First-principles data

According to DFT-HSE06, tetragonal AgInGeSe4 (space group No. 82) has a theoretical VBM–CBM gap of 1.88 eV. In the lab, AgInGeSe4 (tetragonal) shows a band gap of 1.58 eV.